| Compound | Space group | Case | Functional | Energy of formation [eV/atom] |
|---|---|---|---|---|
| Ti4V2CN | P-3m1 | - | r²SCAN | -0.66 |
| orthorhombic Zr2NbTaN4 | Pmm2, no. 25 | - | MS-PBEl | -1.28 |
| orthorhombic HfZr2MoN4 | Pmmm, no. 47 | - | SevenNet-0 (machine-learned potential) | -1.30 |
| orthorhombic ZnCd3SSe2Te | Amm2, no. 38 | - | GGA-PBEsol | -0.50 |
| rhombohedral Sn4As7N | R3, no. 146 | - | r²SCAN | 0.12 |
| Li6PN | P-3m1 | 2 + 2 superlattice | r²SCAN | -0.56 |
| TiSi2-type TiGe2 | - | - | r²SCAN | -0.40 |
| Ag5Pd | R32 | - | LDA | -0.03 |